Simulation summary

[G₀W₀@r²SCAN + r²SCAN relaxation energies] zinc-blende BP [F-43m], Na on B's site (remark: not converged with the cell's size; not checked against measurements): transition level above valence band (+1/0) = 0.65 eV, transition level above valence band (0/-1) = 1.57 eV
[HSE06 hybrid DFT] alpha-aluminum(III) oxide [R-3c], defect pair of a F substitutional on O and an O vacancy defect (F_O–Vac_O), minimum-energy configuration at every charge state (remark: not checked against measurements): transition level above valence band (0/-1) = 7.08 eV, pressure coefficient of the transition level's height above the valence band (0/-1) = 30 meV/GPa, pressure coefficient of the transition level's depth below the conduction band (0/-1) = 22 meV/GPa
[r²SCAN+rVV10+SOC] Sb on In's site beside a vacancy of Se in free-standing monolayer InSe (remark: such values missed their lab check): transition level above valence band (+2/+1) = 0.02 eV, transition level below conduction band (+2/+1) = 2.03 eV, transition level relative to the vacuum level (+2/+1) = -6.22 eV, transition level above valence band (+1/0) = 0.46 eV, transition level below conduction band (+1/0) = 1.59 eV, transition level relative to the vacuum level (+1/0) = -5.79 eV
[r2SCAN meta-GGA] monoclinic hafnium(IV) oxide, N substitutional on O (N_O), O site with 3 Hf ligands, mean bond length 2.08 Å, net spin moment 0 μB when the charge is +3 and 1 μB when it is +2, metastable geometry at charge +2 (remark: one charge is never the lowest (negative U); this method missed its lab check): transition level above valence band (+3/+2) = 0.56 eV, transition level below conduction band (+3/+2) = 4.02 eV
[HSE06 hybrid DFT] Cl on S's site beside a vacancy of S in the same plane in free-standing monolayer 2H-WS2 (remark: such values missed their lab check): transition level above valence band (+1/0) = 0.97 eV, transition level below conduction band (+1/0) = 1.39 eV, transition level relative to the vacuum level (+1/0) = -5.14 eV, transition level above valence band (0/-1) = 2.06 eV, transition level below conduction band (0/-1) = 0.30 eV, transition level relative to the vacuum level (0/-1) = -4.05 eV
[DD-RSH-CAM] zinc-blende GeSi [F-43m], Co on Ge's site (remark: less sure for a partly filled d or f shell; a charge may not be stable; this method missed its lab check): transition level above valence band (-1/-2) = 0.82 eV, transition level below conduction band (-1/-2) = 0.19 eV
[HSE06 hybrid DFT] α-quartz silicon(IV) oxide [P3221], Zn substitutional on Si (Zn_Si) (remark: the host's gap may be too narrow): transition level above valence band (-1/-2) = 3.20 eV, transition level below conduction band (-1/-2) = 4.61 eV
[HSE06 hybrid DFT] Ti on P's site in free-standing monolayer phosphorene (remark: such values missed their lab check): transition level above valence band (+1/0) = -0.30 eV, transition level below conduction band (+1/0) = 1.89 eV, transition level relative to the vacuum level (+1/0) = -5.75 eV, transition level above valence band (0/-1) = 1.64 eV, transition level below conduction band (0/-1) = -0.04 eV, transition level relative to the vacuum level (0/-1) = -3.82 eV
[r²SCAN with HSE06 band edges] cubic cadmium monosulfide [F-43m], C substitutional on Cd (C_Cd): transition level above valence band (+2/+1) = 1.04 eV, transition level below conduction band (+2/+1) = 1.07 eV, transition level above valence band (+1/0) = 1.65 eV, transition level below conduction band (+1/0) = 0.46 eV
[HSE06 hybrid DFT] anatase TiO2 [I41/amd], interstitial Pd (remark: a lower state may be missing; less sure for a partly filled d or f shell; the host's gap is unsure; this method missed its lab check): transition level above valence band (+4/+2) = 1.40 eV, transition level below conduction band (+4/+2) = 2.28 eV, transition level above valence band (+2/+1) = 3.09 eV, transition level below conduction band (+2/+1) = 0.59 eV, transition level above valence band (+1/0) = 3.59 eV, transition level below conduction band (+1/0) = 0.09 eV
[r2SCAN meta-GGA] ZB gallium monoarsenide, defect pair of a B substitutional on Ga and a H interstitial (B_Ga–H_i), minimum-energy configuration at every charge state: transition level above valence band (0/-1) = 0.37 eV, pressure coefficient of the transition level's height above the valence band (0/-1) = -35 meV/GPa, pressure coefficient of the transition level's depth below the conduction band (0/-1) = 146 meV/GPa
[HSE06 + a hydrogenic model with r²SCAN's band mass] wurtzite InN [P63mc], Si on In's site (remark: an unsure finite-size correction; this method missed its lab check): transition level above valence band (+1/0) = 0.68 eV, transition level below conduction band (+1/0) = 0.00 eV
[r²SCAN with HSE06 band edges] CuAu-ordered GaAlAs2 [P-4m2], Sb substitutional on Al (Sb_Al), chemically ordered alloy: transition level above valence band (+2/+1) = 0.83 eV, transition level below conduction band (+2/+1) = 1.02 eV, transition level above valence band (+1/0) = 1.29 eV, transition level below conduction band (+1/0) = 0.55 eV
[r²SCAN+rVV10] H_Se defect in a free-standing 1T-ZrSe2 monolayer (remark: a shallow level, mostly set by the cell's size; depends on the cell's size; such values missed their lab check): transition level above valence band (+1/0) = 0.68 eV, transition level below conduction band (+1/0) = 0.16 eV, transition level relative to the vacuum level (+1/0) = -5.31 eV
[DD-r²SCAN] 4H-SiC [P63mc], interstitial Ta, net spin 1 μB at charge +2 and 0 μB at charge +1: transition level above valence band (+2/+1) = 1.80 eV, transition level below conduction band (+2/+1) = 1.70 eV
[HSE06 hybrid DFT] hafnium zirconate [Pc], O vacancy defect (Vac_O), O position, neighbour shell 2 Hf + 2 Zr averaging 2.19 Å, spin moment 0 μB at q = 0, 1 μB at q = -1, metastable at q = 0: transition level above valence band (0/-1) = 5.08 eV, transition level below conduction band (0/-1) = 0.53 eV